baddeleyite-type HfO2, complex of La on the Hf site and Ta on the Hf site (LaHf–TaHf), charge +1, spin 1/2, about C1 symmetry, nucleus: Ta with 7 O at 1.89 to 2.23 Å, part of the defect, 3.91 Å from the atom with the most spin by PBEsol on HSE06 geometries (remark: transition-metal guests' couplings missed their lab check; the PAW potential made test molecules' isotropic parts too large; the isotropic part lacks core polarization) → ¹⁸¹Ta isotropic hyperfine constant a -1.02 MHz
pristine Rh(111) slab, band of the Ni-C stretch of C bonded to Ni and O (one mode per cell) at the reacting site after the step Ni(CO)4 → Ni(CO)3* + CO*, simulation cell of 1.0 nm² by DFT (PBEsol) (remark: such values missed their lab check in r2SCAN+rVV10; the product may have lower forms) → ω_harm 515 cm^-1
amorphous SiO2 with 4.1 OH/nm², band of the C-C stretch of CH bonded to two C and Ru (mixed with the bend of CH bonded to two C and Ru; 3 modes per cell) at the reacting site before the step O-H* + O-Ru(EtCp)* → (O)2Ru* + EtCpH (earlier: Ru(EtCp)(dmpd) binds at O-H and loses dmpd as Hdmpd; dmpd = 2,4-dimethylpentadienyl), simulation cell of 1.5 nm² by r²SCAN+rVV10 (remark: such values missed their lab check in r2SCAN+rVV10; one small patch, and a learned potential made the glass) → harmonic vibrational frequency of the band's lowest mode 1383 cm^-1, maximum harmonic wavenumber among the band's modes 1409 cm^-1
non-crystalline In-Ga oxide of metal composition In:Ga = 1:2, O atom (bonded to 1 In and 2 Ga at 1.82 to 2.52 Å), defect-free quenched configuration #7 by HSE06 on r²SCAN geometries (remark: such values missed their lab check; a learned potential made the glass) → nuclear quadrupole coupling constant C_Q of ¹⁷O -4.74 MHz
the reaction TiCpCl3* → TiCpCl2* + Cl* on Al-terminated Al3Ti(110) precovered with 17.1 Al per nm², 1.4 nm² cell by r²SCAN+rVV10//rev-vdW-DF2 (remark: the same calculation in rev-vdW-DF2 missed its lab check on clean surfaces' barriers; the path may rise further; only an estimate, as no saddle converged) → reaction barrier measured from the adsorbed reactant 0.14 eV, TS energy vs. gas-phase reactant -0.73 eV
hexagonal 2H-MoSe2 (P63/mmc) with Mo sites 4.17% occupied by Ru (6.7×10²⁰ dopants/cm³), bulk layered, fixed cell of the undoped crystal (r2SCAN+rVV10), periodic neutral dopants, C2v site, SOC excluded by TASK on r²SCAN+rVV10 geometries (remark: not checked against measurements; another form is close in energy, and other methods may prefer it) → center of the conduction-band Ru d level relative to the valence band edge 1.78 eV, onset of the Ru d band within the conduction band, measured from the valence band top 1.56 eV, Ru d-level top in the CB (relative to VBM) 2.09 eV, fractional occupancy f of the Ru d resonance in the conduction band 0.0 %, dopant (Ru) contribution to the Ru d level within the conduction band (CB) 33 %
reaction AlH3(N(CH3)3)* → AlH3* + N(CH3)3* on Al/Ir-terminated IrAl(110) precovered with 6.8 Cl per nm², A = 1.02 nm² by harmonic transition-state theory on rev-vdW-DF2 (remark: this method missed its lab check on clean surfaces' barriers; it may split as it lands; may be too fast, as any rise to the separated fragments isn't counted) → log10(kf/s⁻¹) at 200 °C 5.6, log10(kf/s⁻¹) at 300 °C 7.1, log10(kf/s⁻¹) at 400 °C 8.2
reaction SiH2I2* → SiH2I* + I* on Ni-terminated δ-Ni2Si(100) (axes b < a < c) precovered with 2.9 CH2CHCH2 per nm², A = 1.05 nm² by harmonic transition-state theory on r²SCAN+rVV10//rev-vdW-DF2 (remark: the same calculation in rev-vdW-DF2 missed its lab check on clean surfaces' barriers; the layer rearranges into a higher form than its reference, and a lower one may exist; it may split as it lands; the barrier may be too high, as the path starts above the reactants' lowest state; the saddle has no imaginary mode on a rigid slab; the barrier may be too low, as DFT didn't follow the whole path) → log10(kf/s⁻¹) at 200 °C 3.0, log10(kf/s⁻¹) at 300 °C 4.6, log10(kf/s⁻¹) at 400 °C 5.7
layered hexagonal (held flat) ZnO with Cd on 8.33% of the cation sites, clamped to the wurtzite phase's (0001) plane at 0% biaxial strain, one quasi-random Zn44Cd4O48 cell by DFT (PBEsol) (remark: not checked against measurements) → a lattice parameter 3.259 Å, unit-cell dimension along the c axis 4.953 Å
diamond cubic Si [Fd-3m, #227], complex of Sn on a lattice site and Te on a lattice site (SnSi–TeSi), total magnetic moment 1 μB for q = +1 and 0 μB for q = 0 by DD-r²SCAN (remark: depends on the cell's size) → (+/0) thermodynamic transition level above the valence band edge 0.99 eV, (+/0) thermodynamic transition level below the conduction band edge 0.15 eV
GaN(10-10) terminated with one F per top Ga and one H per top N, after adsorption of 8.1 HF per nm², reaction HF(g) → HF(surface, split or whole), cell area 0.99 nm² by RPBE//r²SCAN+rVV10 (remark: not checked against measurements; a rebuilt layer, which a real surface needn't reach) → integral reaction energy at this coverage, averaged from zero coverage -0.38 eV, avg. reaction energy, initial coverage 6.1 nm⁻², final coverage as stated -0.34 eV
Mo–O bond cleavage in MoO2(OH)-OMoO2OH (a cluster model of MoO3) by OH⁻ in aqueous solution, 1 explicit waters beyond the reactants, c(etchant) = 1 mol/L, hydrolysis by ωB97M-V/C-PCM//B3LYP-D4 (remark: this method missed its lab check; includes the metal's uptake of water; the metal may hold too few waters; with so few waters the separated reactants lie too high, so the etchant seems too reactive; forms with a further bridge, which can be much lower, were left out) → complexation free energy at 25 °C (reactant complex minus separated reactants) -123.5 kJ/mol, Gibbs free energy of activation for Mo–O bond cleavage at 25 °C relative to the separated reactants -137.9 kJ/mol, ΔG(separated reactants → product complex) at 25 °C -135.7 kJ/mol
monoclinic Ga1 In1 O4 Zn1 [P2/m, #10], complex of Hf on the In site and a Ga monovacancy (HfIn–VGa), cation-ordered model, 6-fold O-coordinated In site, mean neighbour distance 2.19 Å, spin moment 2 μB at charge 0 and 1 μB at charge -1 by HISS (remark: one charge is never the lowest (negative U); such values missed their lab check) → full width at half maximum of the emission band at 0 K for electron capture at charge 0 0.52 eV
cubic Y2O3, complex of Hf on the Y site and Si on the Y site (HfY–SiY), charge -2, Y position with CN 6 and d(Y–O) = 2.25–2.33 Å, plus Y position with CN 6 and d(Y–O) = 2.28 Å by r2SCAN meta-GGA → net atomic charge from Bader analysis for one Y atom 4.4 Å from the center of the defect 2.12 e, net atomic charge from Bader analysis for one O atom 4.5 Å from the center of the defect -1.45 e, net atomic charge from Bader analysis for one O atom 4.8 Å from the center of the defect -1.46 e, net atomic charge from Bader analysis for one O atom 5.1 Å from the center of the defect -1.46 e
bare monoclinic ZrO2(-111), Ta atom (in C12H29N3Ta; bonded to 3 N, and to O of the surface) of reacted Ta(NtBu)(NEt2)3 (split into C12H29N3Ta (on O and Zr) and C4H10N (on Zr)), coverage 0.56 per nm² by r²SCAN on r²SCAN+rVV10 geometries (remark: other products may be lower) → ground-state Bader charge of Ta 2.49 e, atoms-in-molecules (AIM) charge on Ta with the core vacancy present and its charge counted 2.25 e, Bader electrons gained by the adsorbate upon core-hole creation (overestimates the charge transfer) 0.33
silver interstitial in methylated silica glass (SiCOH) with two methyls per three silicon atoms, net charge 0, mean of per-cell minimum-energy sites by DD-PBE0 on r²SCAN geometries (remark: not checked against measurements; the glass is a bond-switching model) → E_sol vs. isolated Ag atom 0.14 eV